DFT results

Tl2ClBr in Amm2 | DFT-PBE | formation energy per atom: -1.0 eV/atom